A bismuth atom occupying a tellurium lattice site (site 1 of 2) in Pt4 S3 Se3 Te2 (space group P1) (1 in 4) was studied in rVV10, where its substitution energy equals 0.23 eV. The (10-10) surface of Ba2Pd6CuP (space group R-3m) (7.8 Å film) was studied in HISS (remark: doubtful: it includes the strain energy of another functional's geometry), where its γ_surf equals 0.83 J/m². Within r2SCAN+rVV10, a tin atom occupying a magnesium lattice site in antifluorite Mg2C (1 in 32) is found to have a substitution energy of 3.46 eV. Within v2-sregTM, an arsenic atom occupying a selenium lattice site (site 4 of 4) in Mo1 Nb1 S2 Se2 (space group Pm) (1 in 8) is found to have an electronic DOS in a window of about ±0.4 eV centered on the Fermi energy of 0.403 states/eV per atom. A (010)-oriented film of Co3 O6 Rb1 (about 13 Å thick (on the ordered crystal's own axes), with Ir for the outermost Co) was studied in PBEsol, where its average nearest-neighbour interatomic distance equals 1.957 Å, its thickness excluding van der Waals radii equals 11.29 Å and its nearest-neighbour separation between a substitutional atom and the host film equals 1.888 Å. Within MS0, a (100)-oriented surface of Mo1 Ta1 (space group C2/m) (15.9 Å film) (remark: doubtful: it includes the strain energy of another functional's geometry) is found to have a γ_surf of 3.09 J/m². Within SevenNet-0 (machine-learned potential), Ge1 Ir1 Mg1 (space group P-62m) (remark: without LO-TO splitting) is found to have a highest-frequency Γ mode without LO–TO splitting of 249 cm⁻¹. Within PBEsol+DMFT, Cu substituting for Ga in MnGa4 (space group R-3m) (1 in 24) is found to have a long-time d-shell moment in the paramagnet (maximum over sites) of 0.548 μB and a maximum equal-time d-shell moment of 1.970 μB. In2SeS (space group Pmn21) was studied in HSE06, where its lattice parameter a equals 4.041 Å, its cell parameter along the b axis equals 10.74 Å, its c-axis lattice parameter equals 4.966 Å, its D_calc equals 5.248 g/cm³, its average nearest-neighbour interatomic distance equals 2.577 Å and its minimum distance between any two atoms equals 2.518 Å. Within LDA, Sb2 Se2 Te1 (space group R3m) is found to have a calculated widest gap in the density of states around E_F of 0.490 eV and a calculated gap between the highest occupied and lowest unoccupied levels of 0.490 eV. Within rev-vdW-DF2, Y2CBrCl (space group P1) is found to have a formation enthalpy of -1.64 eV per atom. Within r2SCAN+SOC, the neutral nitrogen vacancy (next to 3 Mo, 1 Ta and 2 W) in Mo2 N4 Ta1 W1 (space group C2) (24-atom cell) is found to have an electronic DOS in a window of about ±0.4 eV centered on the Fermi energy of 0.376 states/eV per atom. Within r2SCAN+D3(BJ)-ATM, Mg2 Pd9 Ta1 (space group P4/mmm) is found to have an electronic DOS in a window of about ±0.4 eV centered on the Fermi energy of 0.658 states/eV per atom. LaPdZnGe2 (space group I-4m2) was studied in MS-PBEl (remark: doubtful: it includes the strain energy of another functional's geometry), where its formation enthalpy equals -0.78 eV per atom. Within PBEsol, a (11-20) film of MgLa2HfO6 (about 11 Å thick, with Se for the outermost O) is found to have an average nearest-neighbour interatomic distance of 2.147 Å, a thickness excluding van der Waals radii of 12.19 Å and a nearest-neighbour separation between a substitutional atom and the host film of 2.570 Å. A (010)-oriented surface of Nb1 P1 Ru1 (space group Pnma) (5.6 Å film) was studied in WC, where its calculated energy gap equals 0.00 eV. A (11-20)-oriented surface of Pd1 Sr1 Te1 (space group P-6m2) (6.9 Å film) was studied in r²SCAN, where its γ_surf equals 0.72 J/m². A hafnium atom occupying a zirconium lattice site in Ga1 Pt1 Zr1 (space group P-62c) (1 in 12) was studied in PET-OMat-S (machine-learned potential), where its substitution energy equals 0.07 eV. Within BEEF-vdW, the (010) surface of Sc6As2S (space group C2/m) (7.4 Å film) (remark: doubtful: it includes the strain energy of another functional's geometry) is found to have a γ_surf of 1.34 J/m². A rhenium atom occupying a molybdenum lattice site in Mo1 Sb4 V1 (space group Cm) (1 in 6) was studied in optB86b-vdW (remark: doubtful: it includes the strain energy of another functional's geometry), where its substitution energy equals 0.94 eV. Within r²SCAN, a (010)-oriented surface of Ag5 In2 Sn2 (space group P-1) (10.1 Å film) is found to have a work function φ of 4.04 eV. Within r²SCAN, a (001)-oriented surface of O1 Ti2 Zn1 (space group Cmcm) (6.2 Å film) is found to have a work function φ of 3.58 eV. The neutral oxygen vacancy (site 1 of 10) in ordered Ta1.5Nb0.5O5 (space group P1) (28-atom cell) was studied in DD-RSH-CAM, where its calculated widest gap in the density of states around E_F equals 2.692 eV and its calculated gap between the highest occupied and lowest unoccupied levels equals 2.326 eV. Within r²SCAN, Al1 La3 S7 Ti1 (space group P6_3) (remark: doubtful: the cell's symmetry or starting geometry may have kept it from a lower structure) is found to have an electronic DOS in a window of about ±0.4 eV centered on the Fermi energy of 0.206 states/eV per atom and a DOS spin polarization near E_F of 93.15 %. Within AM05, the neutral silicon vacancy (site 3 of 6) in ordered Ge0.25Si0.75 (space group P3m1) (32-atom cell, Ge-rich) (remark: doubtful: it includes the strain energy of another functional's geometry) is found to have a ΔE_f of 3.26 eV. CaYRh4Sn2 (space group P-6m2) was studied in r²SCAN, where its cell volume per atom equals 19.7 Å3/atom. Within HSE06, chalcopyrite CuGaTe2 is found to have a calculated widest gap in the density of states around E_F of 1.403 eV and a calculated gap between the highest occupied and lowest unoccupied levels of 1.403 eV. In experiments on it, the band gap is 1.23 eV (chalcopyrite). Within GFN1-xTB (tight binding), Se2 Zr1 (space group Fd-3m) is found to have a calculated energy gap of 0.47 eV. Measurements on Se2 Zr1 (1T, P-3m1) find a band gap of 1.1 eV. The neutral gallium vacancy in Cu1 Ga2 Ti6 (space group P-62m) (27-atom cell) was studied in LDA, where its electronic DOS in a window of about ±0.4 eV centered on the Fermi energy equals 1.463 states/eV per atom. A (100)-oriented surface of At1 F1 Ra1 (space group P4/nmm) (9.6 Å film) was studied in HSE06, where its γ_surf equals 0.29 J/m². ordered In0.5Ga0.5Bi (space group C2/m) was studied in PBEsol, where its bulk elastic modulus equals 46 GPa. Within PET-OMAD-S (machine-learned potential), a (11-20)-oriented surface of CuPt-ordered In0.5Ga0.5Sb (space group R3m) (4.5 Å film) is found to have a γ_surf of 0.40 J/m².